compound & space group & system & functional & remark & result \\
\hline
the aqueous cleavage of the Si-O bond of Si(OH)3-OTi(OH)3 (a cluster model of a silicate of Ti) by HF with H3O⁺ & - & 3 further explicit waters, etchant at 1 mol/L, its parts already together, associative path & B3LYP-D4/C-PCM & this method missed its lab check; the metal has fewer neighbors than in many solids, so may react far more easily than its film; the metal may hold too few waters; forms with a further bridge, which can be much lower, were left out & Gibbs energy rise at 25 °C (between the two points that set ωB97M-V's barrier) 33.2 kJ/mol \\
monoclinic hafnium(IV) oxide & P21/c, #14 & point defect B_i, charge 0, spin 1/2, about C1 symmetry, nucleus: O with 3 Hf at 2.01 to 2.11 Å, 2.63 Å from the atom with the most spin & r2SCAN on HSE06 geometries & this charge is never the stable one & quadrupole coupling eQVzz/h of ¹⁷O 0.70 MHz; net spin on the atom (in its Voronoi cell) 0.025 electrons \\
Ta (elemental tantalum) & Im-3m, #229 & under [221] uniaxial tensile stress & DFT-PBEsol & past the first instability in r2SCAN & true tensile stress (at 22.5% tensile strain) 24.5 GPa; true tensile stress (at 25% tensile strain) 26.0 GPa; true tensile stress (at 27.5% tensile strain) 27.1 GPa; true tensile stress (at 30% tensile strain) 27.5 GPa; true tensile stress (at 32.5% tensile strain) 27.2 GPa; true tensile stress (at 35% tensile strain) 26.1 GPa \\
HBr-covered Si(100), 3.4 molecules/nm² adsorbed on the clean p(2×2) buckled-dimer reconstruction & - & cell area 1.18 nm² & r2SCAN+rVV10 & - & mean Bader charge before the modification (surface Si bonded to 1 Br of the added atoms) -0.35 e; mean Bader charge after the modification (surface Si bonded to 1 Br of the added atoms) 0.54 e; mean length of the intact back bonds to Si before the modification (surface Si bonded to 1 Br of the added atoms) 2.334 Å; mean length of the intact back bonds to Si after the modification (surface Si bonded to 1 Br of the added atoms) 2.373 Å \\